Computed values

crystal & case & method & remark & result \\
\hline
amorphous InGaZnO4 & Ga atom (bonded to 5 O; 3.55 Å from the defect) at an O vacancy holding one H (charge +1; as H on metal; the missing O was bonded to 1 In, 1 Ga and 2 Zn; nearest metals Ga at 2.0 Å, Zn at 2.2 Å, Zn at 2.4 Å, In at 3.0 Å and Ga at 3.1 Å) & HSE06 on r2SCAN geometries & such values missed their lab check; a learned potential made the glass & ⁷¹Ga quadrupole coupling constant (C_Q) -26.8 MHz \\
amorphous ternary oxide containing gallium and zinc in a mole ratio of 2 to 1 & Ga atom (bonded to 4 O at 1.82 to 1.87 Å), defect-free, quenched sample 2 & HSE06 on r2SCAN geometries & such values missed their lab check; a learned potential made the glass & ⁷¹Ga quadrupole coupling constant (C_Q) -17.3 MHz \\
non-crystalline In–Ga–Zn oxide with [In]:[Ga]:[Zn] = 4:2:3 & Ga atom (neighbours O at 1.84, 1.86 and 1.89 Å; H at 1.52 Å; nearest metal In at 3.05 Å; 1.52 Å from the defect) at an O vacancy holding one H (charge -1; as H on metal; the missing O was bonded to 2 In and 2 Ga; nearest metals In at 1.5 Å, Zn at 1.7 Å, In at 2.3 Å, Ga at 2.8 Å and Ga at 3.7 Å) & HSE06 on r2SCAN geometries & such values missed their lab check; a learned potential made the glass; metals trap two of the electrons, and in HSE06 such forms are almost never as stable as charge +1 & ⁷¹Ga quadrupole coupling constant (C_Q) -26.3 MHz; η (EFG) 0.38 \\
non-crystalline In–Ga–Zn oxide with [In]:[Ga]:[Zn] = 2:1:1 & Ga atom (bonded to 5 O and 1 H; to 5 O without the defect; 2.05 Å from the defect) at interstitial H (charge -1; as H on metal; nearest metals Zn at 1.5 Å, Ga at 2.1 Å, In at 2.6 Å, In at 3.2 Å and Ga at 3.5 Å) & HSE06 on r2SCAN geometries & such values missed their lab check; a learned potential made the glass; usually not the lowest form at this charge & ⁷¹Ga quadrupole coupling constant (C_Q) 16.6 MHz \\
non-crystalline In–Ga–Zn oxide with [In]:[Ga]:[Zn] = 2:3:1 & Ga atom (bonded to 4 O at 1.84 to 2.00 Å), defect-free, quenched sample 1 & r2SCAN with semicore states & such values missed their lab check; a learned potential made the glass; the sign means little, as η is near 1 & ⁷¹Ga quadrupole coupling constant (C_Q) -19.5 MHz \\
amorphous In-Ga-Zn oxide (In:Ga:Zn = 4:1:1) & Ga atom (bonded to 5 O at 1.86 to 2.13 Å) (the higher in coupling of 2 such), defect-free, quenched sample 4 & LAK on r2SCAN geometries & such values missed their lab check; a learned potential made the glass; the sign means little, as η is near 1 & ⁷¹Ga quadrupole coupling constant (C_Q) 9.3 MHz \\
amorphous ternary oxide containing gallium and zinc in a mole ratio of 5 to 1 & Ga atom (bonded to 5 O at 1.85 to 2.05 Å), defect-free, quenched sample 1 & HSE06 on r2SCAN geometries & such values missed their lab check; a learned potential made the glass & ⁷¹Ga quadrupole coupling constant (C_Q) -10.2 MHz \\
non-crystalline In–Ga–Zn oxide with [In]:[Ga]:[Zn] = 1:4:1 & Ga atom (bonded to 4 O; 2.27 Å from the defect) at interstitial H (charge +1; as a hydroxyl; nearest metals Ga at 2.3 Å, Zn at 2.5 Å, Ga at 2.5 Å, Ga at 2.5 Å and Zn at 2.8 Å) & r2SCAN & such values missed their lab check; a learned potential made the glass & ⁷¹Ga quadrupole coupling constant (C_Q) 24.6 MHz; η (EFG) 0.42 \\
amorphous Ga2O3 & Ga atom (bonded to 5 O at 1.87 to 2.06 Å), defect-free, quenched sample 1 & HSE06 on r2SCAN geometries & such values missed their lab check; a learned potential made the glass & ⁷¹Ga quadrupole coupling constant (C_Q) -11.4 MHz \\
amorphous ternary oxide containing indium and gallium in a mole ratio of 1 to 1 & Ga atom (neighbours O at 1.82, 1.86 and 1.96 Å; H at 1.61 Å; nearest metal Ga at 2.86 Å; 1.61 Å from the defect) at interstitial H (charge -1; as H on metal; nearest metals Ga at 1.6 Å, Ga at 2.0 Å, Ga at 2.8 Å, In at 3.2 Å and In at 3.2 Å) & r2SCAN & such values missed their lab check; a learned potential made the glass; usually not the lowest form at this charge & ⁷¹Ga quadrupole coupling constant (C_Q) 24.8 MHz; η (EFG) 0.75 \\
non-crystalline In–Ga–Zn oxide with [In]:[Ga]:[Zn] = 1:3:2 & Ga atom (bonded to 4 O at 1.81 to 1.87 Å) (the higher in coupling of 2 such), defect-free, quenched sample 4 & LAK on r2SCAN geometries & such values missed their lab check; a learned potential made the glass & ⁷¹Ga quadrupole coupling constant (C_Q) 19.3 MHz \\
amorphous In-Ga oxide (In:Ga = 1:5) & Ga atom (bonded to 4 O; 2.80 Å from the defect) at an O vacancy holding two H (charge +2; as one H on metal and a hydroxyl; the missing O was bonded to 3 Ga; nearest metals Ga at 2.0 Å, Ga at 2.2 Å, Ga at 2.6 Å, Ga at 3.2 Å and Ga at 3.4 Å) & HSE06 on r2SCAN geometries & such values missed their lab check; a learned potential made the glass & ⁷¹Ga quadrupole coupling constant (C_Q) 10.6 MHz \\
non-crystalline In–Ga–Zn oxide with [In]:[Ga]:[Zn] = 3:1:1 & Ga atom (bonded to 4 O at 1.80 to 1.86 Å), defect-free, quenched sample 1 & HSE06 on r2SCAN geometries & such values missed their lab check; a learned potential made the glass & ⁷¹Ga quadrupole coupling constant (C_Q) -14.9 MHz \\
amorphous In-Ga-Zn oxide (In:Ga:Zn = 10:1:1) & Ga atom (bonded to 5 O at 1.90 to 1.97 Å), defect-free, quenched sample 3 & r2SCAN & such values missed their lab check; a learned potential made the glass & ⁷¹Ga quadrupole coupling constant (C_Q) 14.8 MHz; η (EFG) 0.64 \\
amorphous In-Ga-Zn oxide (In:Ga:Zn = 1:1:4) & Ga atom (bonded to 4 O; 3.85 Å from the defect) at interstitial H (charge -1; as a hydroxyl; nearest metals Ga at 2.5 Å, Zn at 2.7 Å, In at 2.8 Å, Ga at 3.4 Å and Zn at 3.6 Å) & r2SCAN & such values missed their lab check; a learned potential made the glass; metals trap two of the electrons, and in HSE06 such forms are almost never as stable as charge +1; includes a lasting rearrangement of the glass & ⁷¹Ga quadrupole coupling constant (C_Q) -16.5 MHz; η (EFG) 0.17 \\
non-crystalline In–Ga–Zn oxide with [In]:[Ga]:[Zn] = 2:2:1 & Ga atom (bonded to 4 O at 1.81 to 1.87 Å) (the higher in coupling of 2 such), defect-free, quenched sample 3 & LAK on r2SCAN geometries & such values missed their lab check; a learned potential made the glass & ⁷¹Ga quadrupole coupling constant (C_Q) -13.7 MHz \\